Calculated properties

[PET-MAD-S 1.6 (machine-learned potential)] Mg2Cd4S3Se3 (P3m1, trigonal): frequency of the lowest Γ-point optical mode (negative values denote imaginary frequencies) = 25.20 cm⁻¹